Simulation summary

Σ59 (7-13)[11-2] symmetric tilt grain boundary in fcc Cu
functional: PBEsol + Landauer transport
remark: the same calculation in r2SCAN missed its lab check
specific resistance: 0.149 fΩ m²
⟨R⟩, average electron reflection probability: 14.6 %
Landauer–Büttiker conductance per unit area: 0.9824 ×10¹⁵ S/m²

(CH3)3CN adlayer on the Si-terminated TaSi2(10-12) surface, supercell area of 1.53 nm²
functional: rev-vdW-DF2
remark: not checked against measurements
adlayer energy of formation normalized per adsorbate, 0.7 adsorbates per nm², reference gases CH4, NH3 and H2: 1.53 eV
adlayer energy of formation normalized per adsorbate, 1.3 adsorbates per nm², reference gases CH4, NH3 and H2: 1.56 eV
adlayer energy of formation normalized per adsorbate, 2.0 adsorbates per nm², reference gases CH4, NH3 and H2: 1.63 eV
adlayer energy of formation normalized per adsorbate, 2.6 adsorbates per nm², reference gases CH4, NH3 and H2: 1.71 eV
adlayer energy of formation normalized per adsorbate, 3.3 adsorbates per nm², reference gases CH4, NH3 and H2: 1.93 eV
adlayer energy of formation normalized per adsorbate, 3.9 adsorbates per nm², reference gases CH4, NH3 and H2: 2.19 eV

gaseous WOF2
functional: PBE0-D3(BJ)
energy of the triplet relative to the singlet: 10.1 kJ/mol

(Zn, Hf)-codoped w-GaN with Zn on 8.33% and Hf on 8.33% of cation sites, (0001) layer biaxially strained by 0%, one quasi-random Ga40Zn4Hf4N48 structure, one polar domain
functional: DFT-r2SCAN
remark: the same calculation in r2SCAN+rVV10 missed its lab check
clamped-film piezoelectric coefficient d33,f along the film normal: 3.34 pm/V

ScF3(100) slab at its fivefold-coordinated site, reaction Sc* + TMEDA(g) → Sc(TMEDA)* (TMEDA = tetramethylethylenediamine) at a top Sc atom (originally bonded to 5 F), 1.62 nm² supercell
functional: ωB97M-V//r2SCAN+rVV10
remark: not checked against measurements
reaction energy of the ligand uptake step: -2.30 eV

2H-AlN, B_Al-N_i, charge +3, atom: B with 3 N at 1.45 to 1.48 Å, part of the defect
functional: r2SCAN ΔSCF
remark: such values missed their lab check, which had only other elements
ΔEB(B 1s) relative to B_Al (q = 0): 1.70 eV
initial-state term of ΔEB(B 1s) (reference: B on the Al site, defect charge 0): 1.45 eV
final-state screening term in ΔEB(B 1s) relative to B_Al(q = 0): 0.25 eV

OH-terminated amorphous Al2O3 (7.2 OH nm⁻²), thiophene adsorbed, surface cell area 1.11 nm²
functional: rev-vdW-DF2//r2SCAN+rVV10
remark: not checked against measurements; includes a surface proton's move; one patch of a glass that a learned potential made; the slab has a lower form
molecular ΔE_ads (negative for binding): -0.65 eV

beta-Ga2O3 (space group C2/m, monoclinic), N_O-V_O, charge 0, spin 1/2, on the O site with 3 Ga at a mean 1.91 Å and the O site with 4 Ga at a mean 2.01 Å, about Cs symmetry, nucleus: N with 4 Ga at 1.91 to 1.98 Å, part of the defect, 4.16 Å from the atom with the most spin
functional: r2SCAN on HSE06 geometries
remark: this charge is never the stable one
¹⁴N nuclear quadrupole coupling constant: 1.36 MHz
local spin population from Voronoi analysis: 0.031 electrons

HfF4(100) with one added HfF4 unit, reaction Hf* + 4 F* + 3 HCl(g) → HfFCl3(g) + 3 HF(g) at the added Hf atom (originally bonded to 6 F), 1.52 nm² supercell
functional: r2SCAN+rVV10
remark: this method missed its lab check on which materials etch
overall reaction energy per atom removed: 2.68 eV

NaCl-type LaS
functional: RPBE + Boltzmann transport with electron-phonon scattering
remark: the same calculation in r2SCAN missed its lab check; without dispersion, so weakly bound layers or chains may lie too far apart
resistivity due to electron-phonon scattering at 295 K: 19.6 μΩ·cm
electron mean free path λ at 295 K, from the ρλ product and the phonon-limited resistivity: 5.91 nm

reaction Si2H6* → 2 SiH3* on Si-terminated tetragonal MoSi2(112) precovered with 7.3 O per nm², supercell area of 1.24 nm²
functional: harmonic transition-state theory on RPBE//rev-vdW-DF2
remark: the surface itself rearranges; the layer rearranges into a lower form than its reference; the layer has a lower arrangement that the search missed; counts from the reactant's rearranged layer; may include a further rebuilding of the surface; DFT didn't follow the whole path; the reactant is unbound in this method, so this means little
log10 of the forward rate coefficient in s⁻¹ at 200 °C: 5.2
log10 of the forward rate coefficient in s⁻¹ at 300 °C: 6.4
log10 of the forward rate coefficient in s⁻¹ at 400 °C: 7.2

NbSi2 (space group P6_222, hexagonal), antisite mixing between the sublattices, LRO parameter 0.76, ordered = 1, random = 0
functional: LDA on PBEsol geometries
N(EF): 0.38 states/(eV atom)
ΔE per atom with respect to the ideal crystal: 0.243 eV/atom